Calculated properties

CsAuO (space group Cmcm, No. 63) was studied in DFT-PBEsol, where its average electronic part of the relative permittivity equals 4.029 and its directionally averaged long-wavelength refractive index equals 2.007. C4H12I4N2 (space group P-1) (at 4 GPa) was studied in AK13, where its average electronic part of the relative permittivity equals 4.396 and its directionally averaged long-wavelength refractive index equals 2.097. Within DFT-PBEsol, Li2PbO3 (space group Cmc21) (on the lattice of Li2GeO3) (remark: doubtful) is found to have an average electronic part of the relative permittivity of 5.216 and a directionally averaged long-wavelength refractive index of 2.284. Within EV93, Y2O2Te (space group I4/mmm, No. 139) (+1% (110) biaxial strain) is found to have an average electronic part of the relative permittivity of 6.945 and a directionally averaged long-wavelength refractive index of 2.635. Rb2Sn2O3 (space group R-3m, No. 166) (strained +2.4% in shear between [1-100] and [0001]) was studied in DFT-PBEsol (remark: doubtful), where its average electronic part of the relative permittivity equals 5.252 and its directionally averaged long-wavelength refractive index equals 2.292. Ba2MgUO6 (space group Fm-3m) was studied in PBEsol+D4, where its average electronic part of the relative permittivity equals 4.403, its directionally averaged long-wavelength refractive index equals 2.098 and its linear birefringence (e-ray index minus o-ray index) equals 0.000. Within DFT-PBEsol, Pb2Zn2Se3Te (space group P3m1) (remark: doubtful) is found to have an average electronic part of the relative permittivity of 9.604 and a directionally averaged long-wavelength refractive index of 3.099.